When a Zn atom (bonded to 4 O at 1.96 to 2.08 Å) in amorphous indium zinc oxide with an atomic In:Zn ratio of 1:2 (defect-free, quenched sample 6) is calculated with r2SCAN meta-GGA (remark: such values missed their lab check; a learned potential made the glass), the QCC C_Q for Zn-67 is -18.7 MHz and the electric field gradient asymmetry parameter is 0.27.
When a Zn atom (bonded to 4 O; 2.44 Å from the defect) at interstitial H (charge +1; as a hydroxyl; nearest metals Ga at 2.3 Å, Zn at 2.4 Å, Zn at 2.5 Å, Ga at 2.7 Å and Ga at 2.8 Å) in amorphous gallium zinc oxide with an atomic Ga:Zn ratio of 1:1 is calculated with r2SCAN meta-GGA (remark: such values missed their lab check; a learned potential made the glass), the QCC C_Q for Zn-67 is 23.8 MHz and the electric field gradient asymmetry parameter is 0.82.
When a Zn atom (bonded to 4 O; 3.04 Å from the defect) at an O vacancy holding one H (charge +1; as H on metal; the missing O was bonded to 1 Ga and 2 Zn; nearest metals Zn at 1.7 Å, Zn at 1.8 Å, Ga at 2.9 Å, Zn at 3.0 Å and Zn at 3.5 Å) in amorphous gallium zinc oxide with an atomic Ga:Zn ratio of 1:5 is calculated with HSE06 on r2SCAN geometries (remark: such values missed their lab check; a learned potential made the glass; the sign means little, as η is near 1), the QCC C_Q for Zn-67 is -26.6 MHz.
We ran HSE06 on r2SCAN geometries on a Zn atom (bonded to 4 O; 2.42 Å from the defect) at interstitial H (charge +1; as a hydroxyl; nearest metals Zn at 2.4 Å, Zn at 2.4 Å, Zn at 2.6 Å, Zn at 2.6 Å and In at 2.7 Å) in amorphous indium zinc oxide with an atomic In:Zn ratio of 1:5 (remark: such values missed their lab check; a learned potential made the glass) and found that its QCC C_Q for Zn-67 is -14.8 MHz.
When a Zn atom (bonded to 4 O; 3.30 Å from the defect) at interstitial H (charge -1; as a hydroxyl; nearest metals Ga at 2.4 Å, Ga at 2.5 Å, Zn at 2.8 Å, Ga at 2.8 Å and Zn at 3.3 Å) in amorphous gallium zinc oxide with an atomic Ga:Zn ratio of 1:2 is calculated with LAK on r2SCAN geometries (remark: such values missed their lab check; a learned potential made the glass; it may ionize in a larger cell; metals trap two of the electrons, and in HSE06 such forms are almost never as stable as charge +1; includes a lasting rearrangement of the glass), the QCC C_Q for Zn-67 is 23.6 MHz.
We ran HSE06 on r2SCAN geometries on a Zn atom (bonded to 4 O; 2.48 Å from the defect) at interstitial H (charge -1; as a hydroxyl; nearest metals Zn at 2.5 Å, In at 2.5 Å, Zn at 2.6 Å, In at 2.7 Å and Zn at 2.7 Å) in amorphous indium zinc oxide with an atomic In:Zn ratio of 1:3 (remark: such values missed their lab check; a learned potential made the glass; it may ionize in a larger cell; metals trap two of the electrons, and in HSE06 such forms are almost never as stable as charge +1) and found that its QCC C_Q for Zn-67 is -29.9 MHz.
We ran LAK on r2SCAN geometries on a Zn atom (bonded to 4 O; 3.40 Å from the defect) at interstitial H (charge -1; as H on metal; nearest metals Ga at 1.6 Å, Zn at 1.8 Å, Ga at 3.0 Å, Ga at 3.1 Å and Ga at 3.2 Å) in amorphous gallium zinc oxide with an atomic Ga:Zn ratio of 2:1 (remark: such values missed their lab check; a learned potential made the glass; usually not the lowest form at this charge; includes a lasting rearrangement of the glass) and found that its QCC C_Q for Zn-67 is -34.9 MHz.
When a Zn atom (bonded to 5 O; 3.82 Å from the defect) at interstitial H (charge +1; as a hydroxyl; nearest metals Ga at 2.4 Å, Zn at 2.6 Å, Zn at 2.6 Å, Ga at 2.8 Å and Zn at 3.1 Å) in amorphous In-Ga-Zn-O (In:Ga:Zn = 1:3:6) is calculated with LAK on r2SCAN geometries (remark: such values missed their lab check; a learned potential made the glass), the QCC C_Q for Zn-67 is -27.9 MHz.
We ran HSE06 on r2SCAN geometries on a Zn atom (bonded to 4 O; to 5 O without the defect; 3.99 Å from the defect) at an O vacancy holding two H (charge +2; as one H on metal and a hydroxyl; the missing O was bonded to 1 Ga and 3 Zn; nearest metals Zn at 1.9 Å, Zn at 2.0 Å, Zn at 2.3 Å, Ga at 3.1 Å and Zn at 3.4 Å) in amorphous In-Ga-Zn-O (In:Ga:Zn = 2:1:3) (remark: such values missed their lab check; a learned potential made the glass) and found that its QCC C_Q for Zn-67 is 40.2 MHz.